| crystal | space group | system | method | remark | result | observed |
|---|---|---|---|---|---|---|
| strontium lanthanum oxide Sr₂La₂O₅ | Cmcm | - | r2SCAN meta-GGA | - | ρ_calc 5.62 g/cm3; E_compound − E_competing phases 57 meV per atom; cohesive energy Ec 6.16 eV atom⁻¹ | - |
| TlO(OH) | Pmn2₁ | - | r2SCAN meta-GGA | - | STH level depth 0.56 eV; EST (hole) 0.062 eV | - |
| iron aluminum germanide Fe₃Al₂Ge | P6₃/mmc | - | r2SCAN+rVV10 | - | elastic shear modulus 78 GPa; Young's modulus of elasticity 199 GPa | - |
| Hg3Cd8RuTe12 | P1 | (101) surface | r2SCAN+rVV10 | - | surface formation energy 0.4 J/m² | - |
| Ba₂HoSbO₆ | Fm-3m | - | HSE06 hybrid DFT | 4f levels left out | calculated minimum direct band gap 5.61 eV | - |
| Pa-Pt compound PaPt₃ | P6₃/mmc | (0001) facet | r2SCAN meta-GGA | - | vacuum work function 4.4 eV | - |
| CaZrGe2O7 | C2/c | - | r2SCAN meta-GGA | - | elastic shear modulus 54 GPa; Young's modulus of elasticity 141 GPa | - |
| HgCdSeS | R3m | (10-14) surface | r2SCAN+rVV10 | - | surface formation energy 0.5 J/m² | - |
| ZnAlPSe | R3m | - | r2SCAN meta-GGA | - | net magnetic moment μ 0.0 μB per atom | - |
| Ca-Cd compound Ca₃Cd | Pm-3m | - | r2SCAN meta-GGA | - | net magnetic moment μ 0.0 μB per atom | - |
| barium strontium oxide Ba₃Sr₄O₇ | Immm | - | r2SCAN+rVV10 | - | ρ_calc 5.54 g/cm3; E_compound − E_competing phases 36 meV per atom; cohesive energy Ec 5.37 eV atom⁻¹ | - |
| mercury zinc ruthenium telluride Hg₈Zn₃RuTe₁₂ | P1 | (010) facet | r2SCAN+rVV10 | - | surface formation energy 0.4 J/m² | - |
| Ba2MgCl6 | P212121 | - | r2SCAN+rVV10 | - | average volume per atom 29 A^3/atom | - |
| As₂TeSe₂ | P2₁/c | - | r2SCAN+rVV10 | - | ΔHf -0.1 eV atom⁻¹ | - |
| Y4Mg3Sn | R-3m | - | r2SCAN+rVV10 | - | elongation of the equilibrium morphology 1.03; Wulff shape flatness 1; weighted surface energy γ̄ (Wulff shape) 1.17 J/m²; ΔEf (5 nm particle) -0.083 eV atom⁻¹; particle sphericity from the Wulff construction 0.96 | - |
| lutetium lead carbide Lu₃PbC₂ | P6₃/mmc | - | r2SCAN meta-GGA | - | ρ_calc 10.93 g/cm3; E_compound − E_competing phases 57 meV per atom; cohesive energy Ec 5.75 eV atom⁻¹; DOS(EF) 0.41 per eV per atom | - |
| Ba7PbGa32O56 | C2 | - | HSE06 hybrid DFT | - | calculated band-gap energy 4.3 eV | - |
| Ag₂GeS₃(010) slab | Cmc2₁ | slab: large | the study of adsorption in HSE06+D4 (starting from r2SCAN+rVV10's structures) | - | H adsorption energy (HSE06+D4) 0.32 eV | - |
| LiBiBr4 | C2/m | - | r2SCAN+rVV10 | - | bulk modulus 16 GPa | - |
| lithium holmium selenide LiHoSe₂ | R-3m | - | HSE06 hybrid DFT | 4f levels left out | calculated minimum direct band gap 3.63 eV | - |
| iron rhodium antimonide FeRhSb₆ | C2/m | - | r2SCAN meta-GGA | - | ΔHf -0.2 eV atom⁻¹ | - |
| Sc3MgPt2 | Fd-3m | - | r2SCAN meta-GGA | with spin-orbit coupling | E_compound − E_competing phases 56 meV per atom | - |
| eta2-CuAl(010) slab | - | - | r2SCAN+rVV10 | - | vacuum work function 4.8 eV | - |
| copper gallium aluminum selenide Cu₂GaAlSe₄ | I-4 | - | HSE06 hybrid DFT | - | calculated minimum direct band gap 1.78 eV; calculated band-gap energy (incl. SOC) 1.73 eV | CuAl0.5Ga0.5Se2 (alloy): band gap 2.21 eV (single crystal, 10 K, from A exciton series, wavelength-modulated reflectivity) |